First-principles data

V3C2 (Cmcm) | HSE06 | average DOS within approximately ±0.4 eV of the Fermi level 0.345 states/eV per atom
Ru2YGeP (I4mm), Cu atom occupying a Ru lattice site (Cu(Ru)), 1 in 10 | SG4 | average DOS within approximately ±0.4 eV of the Fermi level 0.445 states/eV per atom
Ag9Ge2O8I (C2/m) | HSE12 | average DOS within approximately ±0.4 eV of the Fermi level 0.009 states/eV per atom
hexagonal palladium silicide, Mn atom occupying a Si lattice site (Mn(Si)) (site 1 of 2), 11.1% Mn | PBEsol | average DOS within approximately ±0.4 eV of the Fermi level 0.312 states/eV per atom | electron spin polarization in an energy window around E_F 11.05 % | net spin magnetisation per cell 4.449 μB | largest on-site spin moment 3.884 μB
CrMoC2 (P63/mmc), Co atom occupying a Cr lattice site (Co(Cr)), 25% Co | r2SCAN | average DOS within approximately ±0.4 eV of the Fermi level 0.556 states/eV per atom
InZn3Ag3 (P63/m), neutral Zn on the Ag site (Zn(Ag)), 28-atom cell | SG4 (remark: doubtful) | average DOS within approximately ±0.4 eV of the Fermi level 0.235 states/eV per atom
Mo9Nb3S6As2Se16 (P31m), close pair | r2SCAN | average DOS within approximately ±0.4 eV of the Fermi level 0.370 states/eV per atom
Ta4CN (C2/m) | r²SCAN+SOC | average DOS within approximately ±0.4 eV of the Fermi level 0.368 states/eV per atom
Si3C2Ge (P-4m2), neutral C interstitial, 48-atom cell | r²SCAN+D3(BJ)+SOC | average DOS within approximately ±0.4 eV of the Fermi level 0.158 states/eV per atom
Bi2Pd5 (P-1) | r2SCAN | average DOS within approximately ±0.4 eV of the Fermi level 0.464 states/eV per atom
CaCuPtGe2 (I-4m2), Sr substituting for Ca, 1 in 5 | r2SCAN | average DOS within approximately ±0.4 eV of the Fermi level 0.421 states/eV per atom
Nb5Se4 (I4/m), Al atom occupying a Nb lattice site (Al(Nb)) (7-fold site), 1 in 15 | HSE06 | average DOS within approximately ±0.4 eV of the Fermi level 0.390 states/eV per atom